Calculated properties

crystal  space group  functional  B p-projected N(EF) [per eV per atom of any kind]
Re2B3  P63/mmc  r2SCAN  0.046
hexagonal ReB2  P63/mmc  r2SCAN  0.038
Nb2OsB2  P4/mnc  r2SCAN  0.038
NaPt2B2  Fddd  r2SCAN  0.089